Computed values

Compound, Space group, System, Method, Remark, Density of states within about 0.4 eV of the Fermi energy [states/eV per atom]
ordered NbS1.5Se0.5, P3m1, "neutral S monovacancy (VS) (site 4 of 6), 36-atom simulation cell", PBE, doubtful, 0.623
triniobium octachloride, P-3m1, -, LDA, doubtful, 0.251